CrMoF5 (P21/c); r2SCAN+U; electron density of states mass 6.8 m_e; effective density of conduction states at 300 K 4.5e+20 per cm³; distance to the next conduction band of its spin 0.00 eV; hole density of states mass 31 m_e; effective density of valence states at 300 K 4.3e+21 per cm³; distance to the next valence band of its spin 0.00 eV
PdHfF6 (P-31c); r2SCAN; electron density of states mass 38 m_e; effective density of conduction states at 300 K 5.9e+21 per cm³; distance to the next conduction band of its spin 0.00 eV; hole mass 29 m_e; hole density of states mass 19 m_e; effective density of valence states at 300 K 2.1e+21 per cm³
magnesium difluoride (I41/amd); r2SCAN; electron density of states mass 0.56 m_e; effective density of conduction states at 300 K 1.1e+19 per cm³; hole mass 5.4 m_e; hole density of states mass 15 m_e; effective density of valence states at 300 K 1.4e+21 per cm³; distance to the next valence band 0.00 eV
barium cobalt vanadate (I41/acd); r2SCAN+U; electron density of states mass 7.4 m_e; effective density of conduction states at 300 K 5.1e+20 per cm³; distance to the next conduction band of its spin 0.00 eV; hole mass 13 m_e; hole density of states mass 13 m_e; effective density of valence states at 300 K 1.2e+21 per cm³
Rb2Hg(CO3)2 (C2/m); r2SCAN; electron density of states mass 1.8 m_e; effective density of conduction states at 300 K 6.2e+19 per cm³; distance to the next conduction band 3.01 eV; hole mass 1.7 m_e; hole density of states mass 6.4 m_e; effective density of valence states at 300 K 4.1e+20 per cm³
CsMnP6O18 (P-1); r2SCAN+U; electron density of states mass 13 m_e; effective density of conduction states at 300 K 1.1e+21 per cm³; distance to the next conduction band of its spin 0.00 eV; distance to the conduction bottom of the other spin 0.27 eV; hole mass 44 m_e; hole density of states mass 10 m_e
SrAmTiO4 (I4mm); r2SCAN+U; electron density of states mass 3.4 m_e; effective density of conduction states at 300 K 1.6e+20 per cm³; distance to the next conduction band of its spin 0.25 eV; hole mass 30 m_e; hole density of states mass 15 m_e; effective density of valence states at 300 K 1.4e+21 per cm³
C9H4S4 (C2/c); r2SCAN+rVV10; electron density of states mass 4.6 m_e; effective density of conduction states at 300 K 2.5e+20 per cm³; distance to the next conduction band 0.00 eV; hole mass 17 m_e; hole density of states mass 10 m_e; effective density of valence states at 300 K 8e+20 per cm³
Na2NiVS4 (P-1); r2SCAN; electron density of states mass 14 m_e; effective density of conduction states at 300 K 1.4e+21 per cm³; distance to the next conduction band of its spin 0.47 eV; hole mass 2.4 m_e; hole density of states mass 3.1 m_e; effective density of valence states at 300 K 1.4e+20 per cm³
Cs6AlSb3 (P21/m); r2SCAN+rVV10; electron density of states mass 0.55 m_e; effective density of conduction states at 300 K 1e+19 per cm³; distance to the next conduction band 0.11 eV; hole mass 1.5 m_e; hole density of states mass 1.2 m_e; effective density of valence states at 300 K 3.5e+19 per cm³
Ba2CrTaSe6 (C2/m); r2SCAN+rVV10; electron density of states mass 1.4 m_e; effective density of conduction states at 300 K 4.3e+19 per cm³; distance to the next conduction band of its spin 0.05 eV; hole mass 0.60 m_e; hole density of states mass 1.1 m_e; effective density of valence states at 300 K 3.1e+19 per cm³
LiAg2VO4 (I-4); r2SCAN; electron density of states mass 0.79 m_e; effective density of conduction states at 300 K 1.8e+19 per cm³; distance to the next conduction band 1.11 eV; hole mass 3.7 m_e; hole density of states mass 12 m_e; effective density of valence states at 300 K 1e+21 per cm³